Calculations on the (10-10) face of RhPd2In6 (space group P-3m1) (7.8 Å slab) with MS1 (remark: doubtful: it includes the strain energy of another functional's geometry) yield a surface energy σ of 1.0 J/m². Calculations on Co3CuNi4 (space group P2/m) with PBEsol yield an average distance d_avg from Ni to the 12 nearest atoms of 2.459 Å and an average distance d_avg from Cu to the 12 nearest atoms of 2.471 Å. With RPA@r2SCAN, we obtain for CaPbTeS (space group P4/mmm) a formation energy referenced to the P4/mmm phases of CaPbTe2 and CaPbS2 of 124.6 meV/atom. Calculations on NaMnGe2O6 (space group C2/c) with PBEsol (remark: doubtful) yield a calculated largest gap near EF of 0.510 eV.